Crystal & Space group & System & Method & Remark & Result & experiment \\
\hline
MoN & P63/mmc & neutral N vacancy, 32-atom cell & PBE & - & N(E) within ~0.4 eV of E$_F$ 0.441 states/eV per atom & - \\
Bi$_2$Sb$_2$Te$_5$Se & Pm & - & PBE+D3(BJ) & - & theoretical density 7.220 g/cm3; nearest-neighbor distance averaged over all atoms 3.003 Å; a-axis length 7.430 Å; lattice constant b 4.289 Å; lattice parameter c 10.25 Å; interaxial angle β in the conventional cell 103.9 deg & - \\
IGZO & R3m & point defect Hg$_{Ga}$, 1/4 substitution & PBE & doubtful: it includes the strain energy of another functional's geometry & ΔE$_{sub}$ 4.9 eV & - \\
Ta$_2$NbAl$_9$ & C2/m & - & WC & - & N(E) within ~0.4 eV of E$_F$ 0.162 states/eV per atom & - \\
CuAu-I ordered InGaAs2 & P-4m2 & neutral Ga vacancy, 32-atom cell, from the pure elements & PBEsol & - & ΔE$_f$ 3.3 eV & - \\
Zr2SSe2Te & P3m1 & Ta substituting for Zr (6-fold site), 1 in 8 & rVV10 & - & a-axis length 3.722 Å; lattice parameter c 13.13 Å; mean dopant–neighbour distance over the 6 closest atoms 2.660 Å; change in average atomic volume -1.721 % & - \\
CdZn$_2$O$_3$ & Cm & neutral point defect Cd$_{Zn}$ (site 2 of 4), 36-atom cell, chemical potentials of the pure elements & PET-OMat-S (machine-learned potential) & - & ΔE$_f$ 1.0 eV & - \\
Ga$_3$Al$_2$As$_3$Sb$_2$ & R3m & (11-20)-oriented surface, slab thickness = 4.1 Å & PBEsol & - & nearest-neighbor distance averaged over all atoms 2.451 Å; distance between the top and bottom atomic planes of the slab 2.992 Å; minimum interatomic distance 2.401 Å & - \\
CdInAlO$_4$ & Imma & point defect P$_{O}$ (next to 1 Al, 1 Cd and 2 In), 1/16 substitution & PBE & - & ΔE$_{sub}$ 5.9 eV & - \\
LuScSiGeO$_7$ & P1 & - & r2SCAN & - & m$_h$* (harmonic average over directions) 2.591 m_e & - \\
aluminum arsenide & - & (110)-oriented surface, slab thickness = 16.2 Å & PBEsol+D3(BJ) & - & E$_{vac}$ − E$_{CBM}$ 4.3 eV & AlAs (zincblende, F-43m): electron affinity 3.5 eV (298 K) \\
Sb$_4$Se$_3$Te$_3$ & C2/m & - & PBEsol & - & lowest zone-center optical phonon frequency (negative if imaginary) 40.53 cm^-1 & - \\
MnNiTe$_2$ & P-3m1 & (10-10)-oriented surface, slab thickness = 3.5 Å & PBE & - & magnetization M 1.0 μB per atom & - \\
scrutinyite-type stannic oxide & - & (001)-oriented surface, slab thickness = 13.1 Å & r2SCAN & - & ionisation energy 7.5 eV & SnO2 (P42/mnm): ionisation energy 8.6 eV \\
Zn2SSe & P3m1 & (11-20) surface, 3.8 Å film & LDA & - & ionisation energy 6.2 eV & - \\
NbBiCl & P3m1 & 2D slab, 1-layer slab & rev-vdW-DF2 & - & nearest-neighbor distance averaged over all atoms 2.707 Å; geometric thickness (center to center of the outermost atoms) 4.118 Å; a-axis length 3.252 Å & - \\
α-PbO2 & Pbcn & (100) surface, 7.6 Å film & PBE & doubtful: it includes the strain energy of another functional's geometry & surface energy per unit area 1.2 J/m² & - \\
Li$_5$Cl$_4$Br & I4/mmm & neutral point defect Br$_{Cl}$ (site 1 of 2), 50-atom cell, chemical potentials of the pure elements & PET-OMat-S+D3(BJ) (machine-learned potential) & - & ΔE$_f$ 0.6 eV & - \\
cadmium orthosilicate & Pbam & (010)-oriented surface, slab thickness = 4.9 Å & r2SCAN & - & ionisation energy 4.9 eV & - \\
scandium(III) oxide & R3m & (11-20)-oriented surface, slab thickness = 10.2 Å & PBEsol & - & E$_{vac}$ − E$_{CBM}$ 1.5 eV & - \\
WSiC$_2$ & P3m1 & point defect Ga$_{Si}$ (site 2 of 2), 1/8 substitution & r2SCAN & doubtful: it includes the strain energy of another functional's geometry & ΔE$_{sub}$ 1.4 eV & - \\
r-boron nitride & R3m & 2D slab, 3L & LDA & doubtful & ionisation energy 5.8 eV & - \\
TiRuO$_4$ & P-42$_1$m & (100)-oriented surface, slab thickness = 4.6 Å & r2SCAN & - & nearest-neighbor distance averaged over all atoms 1.834 Å; distance between the top and bottom atomic planes of the slab 4.335 Å; minimum interatomic distance 1.793 Å & - \\
NbVO$_5$ & Cm & (010)-oriented surface, slab thickness = 3.7 Å & r2SCAN & - & nearest-neighbor distance averaged over all atoms 1.736 Å; distance between the top and bottom atomic planes of the slab 2.761 Å; minimum interatomic distance 1.601 Å & - \\
ScRuP & P-62m & neutral P-on-Ru antisite, 27-atom cell & PBE & - & N(E) within ~0.4 eV of E$_F$ 0.377 states/eV per atom & - \\
BaMn2As2 & I4/mmm & (101) surface, 7.5 Å film & AM05 & not the ground state & vacuum work function 3.5 eV & - \\
Mg$_2$ZnO$_3$ & Immm & (001)-oriented surface, slab thickness = 13.6 Å & PBE & - & nearest-neighbor distance averaged over all atoms 2.077 Å; distance between the top and bottom atomic planes of the slab 12.11 Å; minimum interatomic distance 2.011 Å & - \\
In$_2$GaAlO$_6$ & R3 & point defect Cd$_{Ga}$, 1/4 substitution & PBEsol & - & a-axis length 5.253 Å; lattice parameter c 13.79 Å; mean dopant–neighbour distance over the 6 closest atoms 2.224 Å; change in average atomic volume 3.168 % & - \\
PtNiGeSi & Pmn2$_1$ & - & PBE & - & N(E) within ~0.2 eV of E$_F$ 0.267 states/eV per atom & - \\
ZrFe$_6$Si$_3$Ge$_3$ & P3m1 & - & TPSS & not the ground state & magnetization M 0.6 μB per atom & - \\
TaWS$_4$ & P-6m2 & point defect Sb$_{Ta}$, 1/4 substitution & MACE-MPA-0 (machine-learned potential) & doubtful: it includes the strain energy of another functional's geometry & ΔE$_{sub}$ 4.7 eV & - \\
MgCdHgS$_3$ & P3m1 & point defect In$_{Hg}$, 1/4 substitution & r2SCAN & - & calculated widest gap in the density of states around E$_F$ 1.237 eV; calculated energy gap between occupied and unoccupied states 0.000 eV & - \\